Computed values

DFT (r2SCAN) run on Bi₃₁CoO₃₂Se₁₆ (P4mm) (remark: the magnetic order is undecided) finished: largest atomic moment = 2.52 μB, magnetisation = 0.03 T, size of the spin polarisation at Fermi level = 19 %, lead of parallel spins over the best other order = 0.0 meV per magnetic atom
r2SCAN+rVV10 run on RbScBr₃ (P6₃/mmc) finished: largest atomic moment = 0.33 μB, magnetisation = 0.00 T, size of the spin polarisation at Fermi level = 0.00 %, lead of parallel spins over the best other order = -4 meV per magnetic atom
DFT (r2SCAN) run on ZrCuSiAs-type LaMnAsO finished: largest atomic moment = 3.91 μB, magnetisation = 0.00 T, lead of parallel spins over the best other order = -475 meV per magnetic atom [measured: ordered moment = 3.34 μB (ZrCuSiAs type, for Mn, G-type antiferromagnetic, approximate value)]
DFT (r2SCAN) run on ThMn₂Si₂ (I4/mmm) finished: largest atomic moment = 3.36 μB, magnetisation = 0.00 T, size of the spin polarisation at Fermi level = 0.00 %, lead of parallel spins over the best other order = -107 meV per magnetic atom [measured: ordered moment = 1.75 μB (tetragonal, for Mn)]
DFT (r2SCAN) run on Mn8Co (I4/mmm) finished: largest atomic moment = 3.82 μB, magnetisation = 0.00 T, size of the spin polarisation at Fermi level = 0.00 %
r2SCAN+rVV10 run on Ce₃CuSi₂ (Pnma) (remark: the magnetic order is undecided) finished: largest atomic moment = 0.80 μB, magnetisation = 0.14 T, size of the spin polarisation at Fermi level = 49 %, lead of parallel spins over the best other order = 0.0 meV per magnetic atom
DFT (r2SCAN) run on U2RhGa3 (Cm) finished: largest atomic moment = 2.36 μB, magnetisation = 0.54 T, size of the spin polarisation at Fermi level = 34 %, lead of parallel spins over the best other order = 6 meV per magnetic atom
DFT (r2SCAN) run on Ce3Bi2S (Immm) (remark: the magnetic order is undecided) finished: largest atomic moment = 1.08 μB, magnetisation = 0.21 T, size of the spin polarisation at Fermi level = 49 %, lead of parallel spins over the best other order = 0.0 meV per magnetic atom